Computed values

wurtzite gallium nitride (space group P6$_3$mc), Ru$_{\mathrm{Ga}}$, charge +2, spin 1/2, about Cs symmetry, nucleus: Ga with 4 N at 1.92 to 2.07 Å, 3.19 Å from the atom with the most spin by DD-PBE0 on HSE06 geometries (remark: the isotropic part lacks core polarization) → isotropic hf interaction constant a of ⁶⁹Ga 38.0 MHz, ⁶⁹Ga anisotropic hyperfine parameter b (A∥ = a + 2b) 7.76 MHz
β-Ga2O3 (space group C2/m), Cd on Ga's site, charge +1, spin 1, on the Ga site with 6 O at a mean 2.00 Å, about Cs symmetry, nucleus: Ga with 4 O at 1.82 to 1.89 Å, 3.33 Å from the atom with the most spin by r2SCAN on HSE06 geometries (remark: the isotropic part lacks core polarization; in a test radical the isotropic part was over 25% off the all-electron value) → isotropic hf interaction constant a of ⁶⁹Ga -16.5 MHz, ⁶⁹Ga anisotropic hyperfine parameter b (A∥ = a + 2b) 0.41 MHz
zinc blende gallium arsenide (space group F$\bar{4}$3m), nearest-neighbor As$_{\mathrm{Ga}}$–V$_{\mathrm{Ga}}$ pair, charge -2, spin 1/2, about Cs symmetry, nucleus: Ga with 4 As at 2.44 to 2.49 Å, 10.07 Å from the atom with the most spin by HSE (remark: rough, as it's sensitive to the k-mesh; the isotropic part lacks core polarization) → isotropic hf interaction constant a of ⁶⁹Ga 40.3 MHz, ⁶⁹Ga anisotropic hyperfine parameter b (A∥ = a + 2b) 1.86 MHz
zinc blende gallium phosphide, Zr$_{\mathrm{Ga}}$, charge -1, spin 1, about Td symmetry, nucleus: Ga with 4 P at 2.35 to 2.36 Å, 7.72 Å from the atom with the most spin, mean of 12 alike by PBEsol on HSE06 geometries (remark: a mean over unlike nuclei or directions; the isotropic part lacks core polarization) → isotropic hf interaction constant a of ⁶⁹Ga 5.28 MHz, ⁶⁹Ga anisotropic hyperfine parameter b (A∥ = a + 2b) 0.18 MHz